Calculated properties

HfTi3Si2C6 in #156, +2.4% [11-20] uniaxial strain, lateral dimensions fixed by B3PW91 → calculated band gap 1.88 eV
C16H8N2 in #2, P = 4 GPa by HSE06+D3 → calculated band gap 1.78 eV
Ti5Ir3 in #229 by GGA-PBEsol → density of states within about 0.2 eV of the Fermi level 0.921 states/eV per atom, shear modulus (Hill average) 63.16 GPa, Young's modulus (Hill average) 172.5 GPa, elastic constant C11 267.1 GPa, elastic constant C12 187.6 GPa, elastic constant C44 86.13 GPa
MgCdTe2 in Amm2, +3% uniaxial strain along [010] by revM11 → calculated smallest direct gap 6.201 eV, median energy of the optical transitions 9.753 eV
dicobalt boride (Co2B) in #140, spin-paired calculation by N12 → density of states within about 0.4 eV of the Fermi level 1.650 states/eV per atom, energy relative to the ferromagnetic start 53.23 meV per Co atom
ScNi3Ga2 in #194, ε_[0001] = -1%, uniaxial by HSE06 → density of states within about 0.4 eV of the Fermi level 0.338 states/eV per atom, energy relative to the unstrained cell 0.581 meV/atom, uniaxial stress, positive in tension -1.620 GPa
LaCN2Cl in #11, biaxially strained by -3.6% in the (001) plane by GGA-PBEsol (remark: doubtful) → hole mass (harmonic mean over directions) 0.901 m_e
CaRhPtSi2 in #119 by r²SCAN → volume 16.8 Å³ per atom
FePdPtAu5 in #25 by HISS (remark: not the ground state) → volume 16.5 Å³ per atom
Y2RuZnC in #123, biaxially strained by +1% in the (100) plane by HSE06 → calculated band gap 0.00 eV
AlB4N5 in #44 by RPA@r2SCAN → energy of formation -1.15 eV per atom
Nb2Sn3Ge in Fdd2 by PET-MAD-S 1.6 (machine-learned potential) (remark: without LO-TO splitting) → top optical phonon 263 cm⁻¹
MgAuP in #194, P = 4 GPa by HSE06 → calculated band gap 0.00 eV
Pt2In in #139, P = 15 GPa by GGA-PBEsol → volume 15.4 Å³ per atom
Ag2CdZrSSe3 in #38 by MACE-MPA-0 (machine-learned potential) → lowest optical phonon at the zone centre (negative if imaginary) 12.42 cm⁻¹
PdNi2 in P-3m1 by MACE-MPA-0 (machine-learned potential) → bulk modulus 189 GPa